When Hf2ZrC3 (P-3m1) is calculated with phonons alone in r2SCAN, at 300 K, the electron mean free path λ at 300 K (r2SCAN) is 22.9 nm.

We ran the Boltzmann equation for a metal (on r2SCAN's electron-phonon coupling, with PBEsol's spin-orbit correction) on NaCl-type tin monoarsenide and found that its r2SCAN electron mean free path at 300 K, including any spin-orbit correction is 10.1 nm, its resistivity due to phonon scattering at 300 K, calculated with the r2SCAN functional and any correction for spin-orbit interaction is 9.64 μΩ-cm, its ρ(300 K) for 8 nm × 8 nm wire (r2SCAN, SOC-corrected where applicable) is 16.1 μΩ-cm, its electron Drude lifetime τ_D at T = 300 K from r2SCAN, with spin–orbit correction if any is 6.6 fs, its ratio of worst-direction to best-direction resistivity in r2SCAN, after any SOC correction is 1.00 and its phonon-limited resistivity at 300 K along the most conductive direction (r2SCAN, with any spin-orbit correction) is 9.64 μΩ-cm.

When Sc4SiN3 (P63/mmc) is calculated with r2SCAN, the magnetic moment is 0.0 μB per atom.

When Ba3SbBO3 (P63/mmc) is calculated with r2SCAN, the D_calc is 4.96 g/cm^3, the formation energy with respect to competing phases is -49 meV per atom and the E_coh per atom is 5.46 eV/atom.